r²SCAN predicts that the (0001) surface of MnFe3 (space group P63/mmc) (ending in MnFe3 over MnFe3) has a work function of 4.64 eV.

r²SCAN gives the (010) face of Sr₆Zn₂N (space group #14) (Sr termination above Sr and Zn) a work function of 2.48 eV.

r²SCAN predicts that the (101) face of Zr₂TiAg (space group #123) (Zr termination above Ag) has a work function of 3.59 eV.

r²SCAN predicts that the (0001) face of hexagonal Laves phase HfFe₂ (a half-occupied layer of Hf termination above 3 Fe) has a work function of 3.41 eV.